DFT results

Compound; Space group; Case; Functional; Mean electron mass [electron masses]
trigonal Mg₂CaSb₂; P3̄m1, No. 164; (0001) biaxial strain, ε = +1%; GLLB-SC; 0.32